Computed values

Crystal & Symmetry & Case & Functional & Remark & Result \\
\hline
platinum dialuminide & Fm-3m & iodine interstitial, I takes a site of Pt and pushes that atom out, under 1 bar each of HI and H2, if no compound forms & r2SCAN meta-GGA & not checked against measurements; the lowest interstitial has a host atom off its site, which may take a high barrier to reach; in the undisturbed crystal it would dissolve less, bind to vacancies much more strongly and perhaps move faster & log₁₀ ceq (dissolved I atoms per host atom, T = 100 °C) -37.1; log₁₀ ceq (dissolved I atoms per host atom, T = 400 °C) -22.6; log₁₀ ceq (dissolved I atoms per host atom, T = 800 °C) -15.8 \\
a Ga vacancy with added 2 H near the interface of Al2O3 on GaN(0001) & - & 3.4 Å into the GaN from interface 1, the Ga face, (0001), of GaN against Al2O3 & HSE06 hybrid DFT & one site in one model & M_tot (spin) for charge state +3 2 Bohr magnetons; maximum Hirshfeld spin moment on a single atom (N), charge state +3 0.97 Bohr magnetons \\
cubic BN (F-43m) with Si/(Si+N) = 6.25% (5.3×10²¹ cm⁻³) & - & periodic array of neutral dopants, at the undoped r2SCAN lattice, site symmetry -43m, no spin-orbit coupling & LAK on r2SCAN geometries & not checked against measurements; another form is close in energy, and other methods may prefer it; its carriers are neither clearly free nor bound; the valence band edge is ill-defined & calculated mean energy of the in-gap dopant band (majority spin, VBM = 0) 1.32 eV; calculated minimum energy E_min of the impurity-derived majority-spin gap states (vs. VBM) 0.91 eV; calculated in-gap impurity band (IB) upper edge for majority spin (VBM = 0) 1.89 eV; filling fraction of the dopant-induced majority-spin band in the gap 100 %; in-gap IB weight on Si (majority spin, ↑) 27 %; contribution from the neighbours of Si to the impurity band in the band gap (majority spin) 32 % \\
amorphous In-Ga-Zn oxide (In:Ga:Zn = 2:1:2) & - & O atom (bonded to 2 In and 1 Zn; to 3 In and 1 Zn without the defect; 2.81 Å from the defect) at an O vacancy holding one H (charge -1; as H on metal; the missing O was bonded to 3 In and 1 Ga; nearest metals Ga at 1.8 Å, In at 2.2 Å, In at 2.4 Å, In at 2.5 Å and Ga at 3.4 Å) & r2SCAN meta-GGA & such values missed their lab check; a learned potential made the glass; it may ionize in a larger cell; metals trap two of the electrons, and in HSE06 such forms are almost never as stable as charge +1 & C_Q(¹⁷O) 4.32 MHz; η (EFG) 0.78 \\
zirconium disilicide & Cmcm & cleavage on the (001) plane, C49 structure, axes c < a < b, cut between atomic planes 1.83 Å apart, with Zr and Si outermost on both sides & r2SCAN meta-GGA & - & energy per unit area to pull the two half-crystals rigidly apart by 0.15 Å 0.119 J/m²; energy per unit area to pull the two half-crystals rigidly apart by 0.3 Å 0.419 J/m²; energy per unit area to pull the two half-crystals rigidly apart by 0.45 Å 0.827 J/m²; energy per unit area to pull the two half-crystals rigidly apart by 0.55 Å 1.127 J/m²; energy per unit area to pull the two half-crystals rigidly apart by 0.6 Å 1.278 J/m²; energy per unit area to pull the two half-crystals rigidly apart by 0.8 Å 1.838 J/m² \\
Co/Si-terminated CoSi2(110) with adsorbed HF & - & - & rev-vdW-DF2 & - & F-H bond length of the adsorbed species 0.95 Å \\
gas-phase insertion Ni(tmeda)Cl2 + SiCl2 → Ni(SiCl3)(tmeda)Cl & - & tmeda: tetramethylethylenediamine & PBE0-D3(BJ)//ωB97X-D3(BJ) & the same calculation in ωB97M-V missed its lab check on transition metals' reaction enthalpies; a ground state's spin is unsure & ΔHr(T = 298 K) -155.6 kJ mol⁻¹ \\
*CHCHCHCCHCH + *O → *CHCHCCHCHC + *OH on Rh(100) & - & - & RPBE//rev-vdW-DF2 & - & activation energy Ea (reference: reactants adsorbed separately) 0.65 eV \\
GaSb (F-43m) with Sn on 1.56% of the Ga sites (2.7×10²⁰ cm⁻³) & - & periodic array of neutral dopants, at the undoped r2SCAN+rVV10 lattice, no spin-orbit coupling & TASK on r2SCAN geometries & the same calculation in HSE06 missed its lab check & Moss–Burstein shift from rigid-band filling of the pure host to the same electron concentration 0.464 eV; m*_opt (undoped host, rigid bands, same electron concentration) 0.160 m_0; ħω_p (unscreened, undoped host in the RBA, equal electron density) 1.54 eV \\
IrO* → Ir* + O* on Ir(100) & - & - & optB88-vdW//rev-vdW-DF2 & this method puts whole depositions too far uphill & reaction energy at infinite separation of the adsorbed species 0.85 eV \\
inward diffusion of O at the Si-terminated hexagonal MoSi2(10-11) surface & - & 1.4 O atoms/nm², from its most stable site on the surface to that up to 2.15 Å deep & rev-vdW-DF2 + harmonic transition-state theory & not checked against measurements; the saddle leads to a state with a displaced host atom & log₁₀[k(200 °C)/s⁻¹] -12.9; log₁₀[k(300 °C)/s⁻¹] -8.4; log₁₀[k(400 °C)/s⁻¹] -5.2 \\
niobium trialuminide & I4/mmm & zirconium-for-niobium substitution & optB86b-vdW on r2SCAN geometries & not checked against measurements & solution energy of Zr relative to bulk Zr and bulk Nb -0.04 eV \\
interstitial C close to the interfaces between SiO2 and both polar basal faces of 4H-SiC (model 3) & - & 1.3 Å into the amorphous SiO2 from interface 1, the Si face, (0001), of 4H-SiC against SiO2, bonded to 1 O + 1 Si at charge +2, bonded to 1 O + 2 Si at charge -2 & r2SCAN meta-GGA & one site in one model; includes a wider rearrangement of the stack; the same calculation in HSE06 missed its lab check & effective electron correlation energy, U_eff, of the defect in charge state +1 0.69 eV; effective electron correlation energy, U_eff, of the defect in charge state 0 2.39 eV; effective electron correlation energy, U_eff, of the defect in charge state -1 0.49 eV \\
gaseous BH(NiPr2) & - & name: (diisopropylamido)hydridoboron & ωB97M-V//ωB97X-D3(BJ) & not checked against measurements & adiabatic IP 5.69 eV \\
bare amorphous Al2O3 & - & surface Al atom (bonded to 3 O, and to N of the adsorbate; 0.2 Å below the adsorbate-free surface's top heavy atom) beside intact adsorbed NH3, coverage 0.90 per nm² & r2SCAN ΔSCF on r2SCAN+rVV10 geometries & one small patch, and a learned potential made the glass; its calibration, in a metal, may not carry over & EB(Al 2p3/2) (adsorbate-free surface E_vac = 0, calibrated to one experimental line) 79.38 eV \\
amorphous In-Ga oxide (In:Ga = 1:5) & - & Ga atom (bonded to 4 O; 3.87 Å from the defect) (the lower in coupling of 2 such) at an O vacancy (charge +2; the missing O was bonded to 3 Ga; nearest metals Ga at 1.8 Å, Ga at 1.9 Å, Ga at 3.3 Å, Ga at 3.5 Å and Ga at 3.6 Å) & HSE06 on r2SCAN geometries & such values missed their lab check; a learned potential made the glass; includes a lasting rearrangement of the glass & C_Q(⁷¹Ga) -25.4 MHz \\